Calculations on CsAg3Se2 in C2/m, monoclinic with r2SCAN+rVV10 yield an electron density of states mass of 0.19 m_e, an effective density of conduction states at 300 K of 2.2e+18 per cm³, a distance to the next conduction band of 1.15 eV, a hole mass of 0.67 m_e, a hole density of states mass of 2.1 m_e and an effective density of valence states at 300 K of 7.7e+19 per cm³.
Calculations on Cs2BaIn2Br6 in C2/m with r2SCAN+rVV10 yield an electron density of states mass of 1.9 m_e, an effective density of conduction states at 300 K of 6.4e+19 per cm³, a distance to the next conduction band of 0.38 eV, a hole mass of 1.4 m_e, a hole density of states mass of 2.1 m_e and an effective density of valence states at 300 K of 7.5e+19 per cm³.